compound & space group & method & result \\
\hline
Sc3Ni2PdSn3 & P-62m & r2SCAN meta-GGA & volume 18.3 Å^3/atom \\
KAg3HfS4 & P-43m, no. 215 & r²SCAN+rVV10 shifted to the HSE06 gap & refractive index extrapolated to infinite wavelength 2.17; clamped-ion dielectric permittivity ε(∞) 4.73; 589 nm refractive index 2.28; direct absorption onset at α = 1 μm⁻¹ 3.14 eV; computed offset of the absorption onset above the band gap 0.72 eV; direct absorption onset at α = 10 μm⁻¹ 4.27 eV \\